Computed values

elementary step *C₂H₅ → *CH₃CH + *H on the Si/Ti-terminated (131) facet of TiSi₂ (C54 structure, a < b < c) / optB88-vdW//rev-vdW-DF2 (remark: not checked against measurements) / reaction energy with each species adsorbed separately -0.04 eV
reaction CH₃C* → CH₃* + C* on Ni/Si-terminated NiSi(010) (axes b < a < c) / optB88-vdW//rev-vdW-DF2 (remark: not checked against measurements) / reaction energy with each species adsorbed separately 0.12 eV
reaction Zr(MeCp)2* → Zr(cyclo[C(CH2)CHCHCHCH])(MeCp)* + H* on Al-terminated D023-ZrAl3(110) / optB88-vdW//rev-vdW-DF2 (remark: this method puts whole depositions too far uphill) / reaction energy with each species adsorbed separately 0.44 eV
amorphous SiO₂ with a surface OH concentration of 4.1 × 10¹⁴ cm⁻², etch step (*O)2SiF2 + H(g) → (*O)SiHF2 + *O• (H• breaking the Si-O back bond, from the Si side; once the site has reacted with 1 HF), Si–F = 1.57/1.58 Å and Si–O = 1.60/1.61 Å for one Si of the site before scission of its 1.61 Å bond, 1.45 nm² supercell / HSE06-D3(BJ)//r²SCAN+rVV10 with a ωB97M-V cluster correction (remark: not checked against measurements; its electronic state is in doubt; one patch of a glass that a learned potential made; one site of one small amorphous model; other bonds change too; the surface is metastable, as it has a lower form) / ΔE (separated reactants → product) 1.88 eV
CF₂C(O)CHC(CF₃)O* dissociating to CF₃C(O)CHC(CF)O* + F* on Al/Cu-terminated θ-CuAl₂(101) / r²SCAN+rVV10//rev-vdW-DF2 (remark: not checked against measurements) / reaction energy with each species adsorbed separately -2.35 eV
Al(CH₂CHCH₂)Cl* → Al(CH₂CHCH₂)* + Cl* on the Al-terminated NiAl(100) surface / optB88-vdW//rev-vdW-DF2 (remark: this method puts whole depositions too far uphill) / reaction energy with each species adsorbed separately -0.19 eV
NH₃(ads) → NH₂(ads) + H(ads) on Me-amd-precovered (1.9 nm⁻²) Ru(0001), 1.59 nm² cell, Me-amd: N,N'-dimethylacetamidinate / rev-vdW-DF2 (remark: not checked against measurements) / reaction energy with each species adsorbed separately -0.11 eV
H-terminated Si₀.₅Ge₀.₅(100)-(2×1) with one H per dimer atom, etch step H(g) → H (on the site's neighbour Si), with the surface's Si-Si parted (the first reaction of H• near the Ge-Si back bond of (*Ge)(*Si)(*SiH)GeH), near the site: one Si that starts bonded to Si at 2.34, Si at 2.36, Si at 2.39 and Ge at 2.40 Å, 1.22 nm² cell / r²SCAN+rVV10 (remark: not checked against measurements; one random arrangement of the alloy) / ΔE (separated reactants → product) -1.00 eV